Computed values

Task: estimate the rev-vdW-DF2 result for Ge2Ga2O5 (space group P-3m1) (under 0.5 GPa).
Answer: effective mass of electrons 0.96 m_0

Q: What does GLLB-SC give for B6N5P (space group R3) (under biaxial strain of -1.2% in the (0001) plane)?
A: The effective mass of electrons is 0.42 m_0.

Q: What does DFT (PBE) give for Rb2Te (space group P63/mmc) (at 6 GPa)?
A: The effective mass of electrons is 0.28 m_0.

Task: estimate the DFT (PBEsol) result for layered LCO.
Answer: effective mass of electrons 1.52 m_0

Q: What does DFT (r2SCAN) give for cubic perovskite calcium hafnate (space group Pm-3m)?
A: The effective mass of electrons is 0.51 m_0.

Q: What does DFT (LDA) give for TiSi3O8 (space group R-3m) (under biaxial strain of -1.5% in the (11-20) plane) (remark: doubtful)?
A: The effective mass of electrons is 3.48 m_0.

Task: estimate the MS2 result for cubic aluminum antimonide.
Answer: effective mass of electrons 0.31 m_0
When it is measured, the electron mass is 0.39 m_e (zincblende).

Q: What does DFT (PBEsol) give for BaK2S2 (space group P-3m1)?
A: The effective mass of electrons is 0.32 m_0.